DFT results

| compound | case | functional | remark | result |
|---|---|---|---|---|
| amorphous mixed oxide of indium, gallium and zinc in the atomic proportions 5:1:6 | O atom (neighbours Zn at 1.95 Å (which has 4 O), Zn at 2.06 Å (4 O), In at 2.14 Å (4 O), In at 2.24 Å (6 O); 2.94 Å from the defect) at an O vacancy (charge +1; the missing O was bonded to 2 In and 1 Ga; nearest metals Ga at 1.6 Å, In at 2.0 Å, Zn at 3.2 Å, Zn at 3.3 Å and In at 3.3 Å) | r²SCAN | a learned potential made the glass; this form is never the stable one in HSE06 | N_s↑ − N_s↓ in the atom's PAW sphere 0.003 electrons; n_p↑ − n_p↓ within the atomic PAW sphere 0.058 electrons |
| gas-phase reaction InMe3(PH3) → InMe3 + PH3 | - | CCSD(T)//PBE0-D3(BJ) | - | bond-breaking enthalpy at 298 K 29.2 kJ mol⁻¹ |
| gas-phase dissociation MoMe(CO)2 → MoMe(CO) + CO | - | PBE0-D3(BJ)//ωB97X-D3(BJ) | not checked against measurements | BDE at 0 K 1.86 eV |
| W (110), bare | reaction HfCp(NMe2)3 → C11H22HfN3* + H* (by C-H scission; HfCp(NMe2)3 = (cyclopentadienyl)tris(dimethylamido)hafnium) at a full inhibitor layer of diethyl sulfide (bound by Et2S → C2H5S* + C2H5*; 2.7 per nm²), 1.48 nm² cell, gas at 10 Pa | transition-state theory on optB88-vdW//r2SCAN+rVV10 | not checked against measurements; assumes that the H is carried off; the inhibitors move aside, over an unknown barrier; with estimated vibrations | log10 of the net turnover frequency in s⁻¹ at 150 °C, neglecting competing reactions -14.2; log10 of the net turnover frequency in s⁻¹ at 250 °C, neglecting competing reactions -12.8; log10 of the net turnover frequency in s⁻¹ at 350 °C, neglecting competing reactions -11.9 |
| gas-phase reaction IrF6 → IrF5 + F | - | CCSD(T)//PBE0-D3(BJ) | not checked against measurements | bond-breaking enthalpy at 298 K 293.0 kJ mol⁻¹ |
| low-density a-InGaZnO4 (ρ = 5.53 g/cm³) | O atom (bonded to 2 In and 1 Ga at 1.80 to 2.27 Å), defect-free, quenched sample 4 | HSE06 on r2SCAN geometries | such values missed their lab check; a learned potential made the glass | ¹⁷O quadrupole coupling C_Q (eQV_zz/h) 5.34 MHz |
| gas-phase dissociative ionization e⁻ + PH2(SMe) → PH2⁺ + SMe + 2 e⁻ | - | ωB97M-V//ωB97X-D3(BJ) | not checked against measurements | minimum energy thermochemically required for the reaction at 0 K 12.43 eV |
| gas-phase dissociation MoCl2(NMe2) → MoCl(NMe2) + Cl | - | B2GP-PLYP-D3(BJ)//ωB97X-D3(BJ) | not checked against measurements | BDE at 0 K 4.36 eV |
| amorphous SiO2 surface with an OH density of 4.1 nm⁻² | reaction Mo(CO)6 → Mo(CO)5* + CO at a full inhibitor layer of acetic acid (bound by AcOH + OH* → C2H3O2* + H2O; 3.4 per nm²), less one molecule per cell,, 1.45 nm² cell | ωB97M-V//r2SCAN+rVV10 | not checked against measurements; one patch of a glass that a learned potential made; the slab has a lower form | TS energy relative to separated reactants 0.57 eV; activation energy E_a referenced to the adsorbed state 1.25 eV; transition-state destabilization by the inhibitor (positive if raised), inhibited minus uninhibited surface at their respective best sites 0.36 eV; ΔE_rxn (separated reactants → adsorbed products) 0.21 eV; ΔE, separated reactants → separated products 0.42 eV |
| wurtzite AlN with Ti on 2.08% of the cation sites and C on 2.08% of the anion sites | stress-free, one quasi-random Al47TiCN47 cell | r2SCAN+rVV10 | this method missed its lab check | ε_∞,⊥ 4.29; ε_∞,∥ 4.57 |
| Sn–N bond-breaking step in wet etching of surface-oxidized tin nitride by aqueous H2O2 (Sn(OH)3-NHSn(OH)3 cluster, no O–O scission) | 3 further explicit waters, etchant at 1 mol/L, a path on which the metal first binds the new group | PBE0-D3(BJ)/SMD//B3LYP-D4 | this method missed its lab check; the change with temperature is unreliable; a lower path may exist; the metal has fewer neighbors than in many solids, so may react far more easily than its film; the metal may hold too few waters; ωB97M-V's barriers on metals are below measured ones; forms with a further bridge, which can be much lower, were left out | log10 of the pseudo-first-order Eyring rate constant per bond in s⁻¹ at 80 °C and 1 mol/L etchant -2.7 |
| OSG (SiCOH) with one methyl group per three Si atoms (modeled as Si30C10O55H30) | reaction Si-CH3 + NH3 → Si-NH2 + CH4 of one molecule with one Si-CH3 bond, at one 1.84 Å bond picked for a low transition state, with the attacked Si bonded to 3 O and 1 C, and the leaving C to 3 H and 1 Si at angles of 107°, 113° and 114° to the bond | PBE0-D3(BJ) on r2SCAN+rVV10 geometries | not checked against measurements; the glass is a bond-switching model | pre-reactive complex energy relative to the separated reactants (free molecule and empty glass) 0.01 eV |